{"compound": "FeGe2LaMn", "space_group": "I-4m2", "system": "on the lattice of LaMnFeSi2", "method": "HSE03", "density of states N(E) averaged over approximately EF ± 0.2 eV [states/eV per atom]": 0.324, "electron spin polarization in an energy window around EF [%]": -43.04, "largest local magnetic moment (spin contribution) [μ_B]": 4.056}